MgMn$_{2}$SSe$_{2}$ (Imm2), cell parameters taken from MgZn$_{2}$SSe$_{2}$
functional: PBEsol+DMFT
largest lasting moment of a d shell in the paramagnet: 4.785 μB
largest instantaneous moment of a d shell: 4.807 μB

FeN (I4/mmm)
functional: PBEsol+DMFT
largest lasting moment of a d shell in the paramagnet: 1.906 μB
largest instantaneous moment of a d shell: 2.471 μB
mass enhancement of the quasiparticles: 4.058

KCdCrBr$_{6}$ (P312), biaxial ε$_{∥}$ = +0.5%, (0001) plane
functional: PBEsol+DMFT
largest lasting moment of a d shell in the paramagnet: 3.164 μB
largest instantaneous moment of a d shell: 3.332 μB

IrCo2PdGa4 (C2/m), C2/m order
functional: PBEsol+DMFT
largest lasting moment of a d shell in the paramagnet: 0.508 μB
largest instantaneous moment of a d shell: 1.443 μB
mass enhancement of the quasiparticles: 1.728

MnCo$_{2}$Ni$_{9}$ (P4/mmm), under 4 GPa
functional: PBEsol+DMFT
largest lasting moment of a d shell in the paramagnet: 3.440 μB
largest instantaneous moment of a d shell: 3.622 μB

Ni2Se3 (R-3)
functional: PBEsol+DMFT
largest lasting moment of a d shell in the paramagnet: 0.118 μB
largest instantaneous moment of a d shell: 1.075 μB
mass enhancement of the quasiparticles: 1.244

Ti$_{5}$Mn$_{4}$Co (P4/mmm)
functional: PBEsol+DMFT
largest lasting moment of a d shell in the paramagnet: 0.475 μB
largest instantaneous moment of a d shell: 1.972 μB
mass enhancement of the quasiparticles: 1.390

ZrTiIr$_{6}$ (Fm$\bar{3}$m), -1.6% uniaxial strain parallel to [001]
functional: PBEsol+DMFT
largest lasting moment of a d shell in the paramagnet: 0.065 μB
largest instantaneous moment of a d shell: 1.561 μB
mass enhancement of the quasiparticles: 1.009

Ti4NiAu3 (P4/mmm)
functional: PBEsol+DMFT
largest lasting moment of a d shell in the paramagnet: 0.465 μB
largest instantaneous moment of a d shell: 1.718 μB
mass enhancement of the quasiparticles: 1.406

YZr$_{2}$Co$_{4}$Zn (R$\bar{3}$m)
functional: PBEsol+DMFT
largest lasting moment of a d shell in the paramagnet: 0.426 μB
largest instantaneous moment of a d shell: 1.472 μB
mass enhancement of the quasiparticles: 1.663

MnRu$_{2}$Ga (R$\bar{3}$m), biaxial ε$_{∥}$ = +1.5%, (10$\bar{1}$0) plane
functional: PBEsol+DMFT
largest lasting moment of a d shell in the paramagnet: 2.902 μB
largest instantaneous moment of a d shell: 3.216 μB

SrNiF$_{4}$ (Cmcm)
functional: PBEsol+DMFT
largest lasting moment of a d shell in the paramagnet: 1.926 μB
largest instantaneous moment of a d shell: 1.944 μB

CoNi$_{7}$ (Fm$\bar{3}$m), biaxial ε$_{∥}$ = -0.5%, (001) plane
functional: PBEsol+DMFT
largest lasting moment of a d shell in the paramagnet: 1.351 μB
largest instantaneous moment of a d shell: 1.781 μB
mass enhancement of the quasiparticles: 2.472

AgNi2SbTe4 (I-42m)
functional: PBEsol+DMFT
largest lasting moment of a d shell in the paramagnet: 0.187 μB
largest instantaneous moment of a d shell: 0.976 μB
mass enhancement of the quasiparticles: 1.484

Zr$_{4}$Pd$_{4}$In$_{2}$BiSb (I$\bar{4}$)
functional: PBEsol+DMFT
largest lasting moment of a d shell in the paramagnet: 0.000 μB
largest instantaneous moment of a d shell: 0.801 μB

Co$_{3}$Ni$_{3}$Sn$_{2}$ (R3m)
functional: PBEsol+DMFT
largest lasting moment of a d shell in the paramagnet: 1.759 μB
largest instantaneous moment of a d shell: 1.919 μB
mass enhancement of the quasiparticles: 1.991

Pt$_{2}$PdFe$_{9}$ (P4/mmm), -1.5% uniaxial strain parallel to [001]
functional: PBEsol+DMFT
largest lasting moment of a d shell in the paramagnet: 2.099 μB
largest instantaneous moment of a d shell: 2.534 μB

wolframite NiWO$_{4}$, +4.5% uniaxial strain parallel to [010]
functional: PBEsol+DMFT
largest lasting moment of a d shell in the paramagnet: 1.861 μB
largest instantaneous moment of a d shell: 1.903 μB

Ti$_{5}$Se$_{4}$ (I4/m)
functional: PBEsol+DMFT
largest lasting moment of a d shell in the paramagnet: 0.201 μB
largest instantaneous moment of a d shell: 1.644 μB
mass enhancement of the quasiparticles: 1.254

Sr$_{3}$NiPtO$_{6}$ (R$\bar{3}$c)
functional: PBEsol+DMFT
largest lasting moment of a d shell in the paramagnet: 1.911 μB
largest instantaneous moment of a d shell: 1.938 μB

Ni$_{8}$N (Fm$\bar{3}$m), +1.5% uniaxial strain parallel to [001]
functional: PBEsol+DMFT
largest lasting moment of a d shell in the paramagnet: 0.566 μB
largest instantaneous moment of a d shell: 1.060 μB
mass enhancement of the quasiparticles: 2.415

MAX-phase V$_{2}$GaC, biaxial ε$_{∥}$ = -1%, (0001) plane
functional: PBEsol+DMFT
largest lasting moment of a d shell in the paramagnet: 0.116 μB
largest instantaneous moment of a d shell: 1.790 μB
mass enhancement of the quasiparticles: 1.212

Mn$_{14}$VCo (P4/mmm)
functional: PBEsol+DMFT
largest lasting moment of a d shell in the paramagnet: 0.658 μB
largest instantaneous moment of a d shell: 2.130 μB
mass enhancement of the quasiparticles: 1.693

CoPtAl$_{2}$ (P2$_{1}$), -0.75% uniaxial strain parallel to [100]
functional: PBEsol+DMFT
largest lasting moment of a d shell in the paramagnet: 0.415 μB
largest instantaneous moment of a d shell: 1.383 μB
mass enhancement of the quasiparticles: 1.565

ZrTiVN$_{3}$ (P3m1), (11$\bar{2}$0) biaxial strain, ε$_{∥}$ = -4.5%, ε$_{⊥}$ = 0
functional: PBEsol+DMFT
largest lasting moment of a d shell in the paramagnet: 0.677 μB
largest instantaneous moment of a d shell: 1.873 μB
mass enhancement of the quasiparticles: 1.599

AgCu$_{2}$O$_{4}$ (Imma), biaxial ε$_{∥}$ = -1%, (010) plane
functional: PBEsol+DMFT
largest lasting moment of a d shell in the paramagnet: 0.270 μB
largest instantaneous moment of a d shell: 0.848 μB
mass enhancement of the quasiparticles: 1.752

anti-CdI2-type Ti2O (P-3m1), -0.5% uniaxial strain along [0001]
functional: PBEsol+DMFT
largest lasting moment of a d shell in the paramagnet: 0.065 μB
largest instantaneous moment of a d shell: 1.574 μB
mass enhancement of the quasiparticles: 1.220

Fe$_{2}$CoNiB$_{4}$ (Cm)
functional: PBEsol+DMFT
largest lasting moment of a d shell in the paramagnet: 0.682 μB
largest instantaneous moment of a d shell: 1.804 μB
mass enhancement of the quasiparticles: 2.236

CoSnO3 (R-3), -3% uniaxial strain along [0001], other dimensions held
functional: PBEsol+DMFT
largest lasting moment of a d shell in the paramagnet: 2.880 μB
largest instantaneous moment of a d shell: 2.902 μB

AgMn$_{2}$GaSe$_{4}$ (I$\bar{4}$2m), cell parameters taken from AgZn$_{2}$GaSe$_{4}$
functional: PBEsol+DMFT
largest lasting moment of a d shell in the paramagnet: 4.775 μB
largest instantaneous moment of a d shell: 4.799 μB

TaVGe (I4/mmm)
functional: PBEsol+DMFT
largest lasting moment of a d shell in the paramagnet: 0.135 μB
largest instantaneous moment of a d shell: 1.802 μB
mass enhancement of the quasiparticles: 1.125

Fe$_{7}$Pb (I4/mmm)
functional: PBEsol+DMFT
largest lasting moment of a d shell in the paramagnet: 2.379 μB
largest instantaneous moment of a d shell: 2.624 μB